r2SCAN+rVV10 gives Sn5O8 (P21/c) a calculated density of 6.52 g/cm3, an energy relative to competing phases of 16 meV/atom and a cohesive energy per atom of 4.87 eV atom⁻¹.